CCSD(T)//ωB97X-D3(BJ) predicts that e + GaHBr2 → Br + GaHBr+ + 2e (dissociative ionization, gas phase) (remark: not checked against measurements) has a thermochemical threshold at 0 K of 11.12 eV.
B2GP-PLYP-D3(BJ)//ωB97X-D3(BJ) predicts that the gas-phase dissociative ionization e⁻ + ZnH(NHtBu) → Zn(NHtBu) + H⁺ + 2 e⁻ (remark: not checked against measurements) has a thermochemical threshold at 0 K of 16.97 eV.
PBE0-D3(BJ)//ωB97X-D3(BJ) predicts that the gas-phase dissociative electron attachment e⁻ + GeMe → Ge + CH3⁻ (remark: not checked against measurements; an atom's spin-orbit lowering may be too small) has a thermochemical threshold at 0 K of 2.67 eV.
r2SCAN-D4//ωB97X-D3(BJ) gives the gas-phase dissociative ionization e⁻ + GeF2I2 → GeFI2⁺ + F + 2 e⁻ (remark: not checked against measurements) a thermochemical threshold at 0 K of 13.01 eV.
ωB97M-V//ωB97X-D3(BJ) gives the gas-phase dissociative ionization e⁻ + Ru(allyl)Br(CO)3 → Ru(allyl)Br(CO)2 + CO⁺ + 2 e⁻ (remark: not checked against measurements) a thermochemical threshold at 0 K of 15.65 eV.
PBE0-D3(BJ)//ωB97X-D3(BJ) gives the gas-phase dissociative ionization e⁻ + ZrMeCl → ZrMe + Cl⁺ + 2 e⁻ (remark: not checked against measurements; a ground state's spin is unsure) a thermochemical threshold at 0 K of 18.27 eV.
r2SCAN-D4//ωB97X-D3(BJ) predicts that the electron-induced heterolysis Rh(PF3)4 → Rh(PF3)3⁺ + PF3⁻ in the gas phase (remark: not checked against measurements) has a thermochemical threshold at 0 K of 9.00 eV.
B2GP-PLYP-D3(BJ)//ωB97X-D3(BJ) gives the reaction Pd(OH)2(g) + e⁻ → Pd(OH)(g) + OH⁻(g) (remark: not checked against measurements) a thermochemical threshold at 0 K of 0.69 eV.
CCSD(T)//ωB97X-D3(BJ) predicts that the gas-phase electron-impact dissociative ionization CHF2O + e⁻ → H⁺ + COF2 + 2e⁻ (parent molecule: difluoromethoxy radical) (remark: not checked against measurements) has a thermochemical threshold at 0 K of 13.76 eV.
PBE0-D3(BJ)//ωB97X-D3(BJ) predicts that e + ZrCl3Br → Cl + ZrCl2Br+ + 2e (dissociative ionization, gas phase) (remark: not checked against measurements) has a thermochemical threshold at 0 K of 12.60 eV.
B2GP-PLYP-D3(BJ)//ωB97X-D3(BJ) gives the reaction IrF2(OH)(g) + e⁻ → IrF2⁺(g) + OH(g) + 2e⁻ (remark: not checked against measurements) a thermochemical threshold at 0 K of 13.16 eV.
ωB97M-V//ωB97X-D3(BJ) gives the gas-phase dissociative ionization e⁻ + MgH(NHMe) → Mg(NHMe)⁺ + H + 2 e⁻ (remark: not checked against measurements) a thermochemical threshold at 0 K of 10.00 eV.
CCSD(T)//ωB97X-D3(BJ) gives the gas-phase ion-pair formation e⁻ + SnH2(iPr) → SnH(iPr)⁺ + H⁻ + e⁻ (remark: not checked against measurements) a thermochemical threshold at 0 K of 9.00 eV.
r2SCAN-D4//ωB97X-D3(BJ) predicts that the gas-phase dissociative ionization e⁻ + CH2ClBr → CH2Cl⁺ + Br + 2 e⁻ has a thermochemical threshold at 0 K of 11.52 eV.
B2GP-PLYP-D3(BJ)//ωB97X-D3(BJ) gives O atom elimination from ReO3F upon gas-phase electron capture to leave the ReO2F⁻ anion (remark: not checked against measurements) a thermochemical threshold at 0 K of 4.08 eV.
PBE0-D3(BJ)//ωB97X-D3(BJ) predicts that the gas-phase dissociative electron attachment e⁻ + AsH2(OtBu) → AsH(OtBu) + H⁻ (remark: not checked against measurements) has a thermochemical threshold at 0 K of 2.21 eV.